crystal, system, functional, remark, ν̃_harm [cm^-1]
α-cristobalite SiO2(101) with 4.9 single silanols per nm², "band of the Si-O stretch of O bonded to Hf and Si (mixed with the Hf-O stretch of O bonded to Hf and Si; one mode per cell) at the reacting site before the step O-HfBr3* + H2S → O-HfBr2(SH)* + HBr (earlier: HfBr4 binds at O-H and loses Br as HBr), 1.6 nm² cell", rev-vdW-DF2, such values missed their lab check in r2SCAN+rVV10, 992